Computed values

| crystal | space group | case | method | remark | result | expt. |
|---|---|---|---|---|---|---|
| Cs2SiF6 | Fm-3m | at 5 GPa | DFT-PBEsol | - | lowest zone-centre optic mode frequency (negative when imaginary) 89.40 cm⁻¹; mean clamped-ion dielectric constant 2.250; directionally averaged long-wavelength refractive index 1.500; optical anisotropy Δn (n_e − n_o) 0.000 | Cs2SiF6 (cubic, Fm-3m) at ambient pressure: refractive index 1.391 (at 589 nm) |
| InGaAlAs3 | P3m1 | - | SevenNet-0 (machine-learned potential) | without LO-TO splitting | highest Γ-point phonon frequency 289 cm⁻¹ | - |